Task: estimate the HSE12s result for As₂PTe₃ [Cm].
Answer: calculated electronic band gap 0.00 eV

Task: estimate the GW (G0W0@r²SCAN) result for Sr6Se2TeS3 [Cm].
Answer: calculated electronic band gap 3.36 eV

Task: estimate the DFT-r2SCAN result for ordered Ca₂IrRhAl₀.₅Ga₀.₅ [C2].
Answer: calculated electronic band gap 0.00 eV

Q: What does r²SCAN+rVV10 give for the (10-10) surface of Ti-Al compound TiAl₂ [P6₃/mmc] (4.4 Å thick film)?
A: The calculated electronic band gap is 0.00 eV.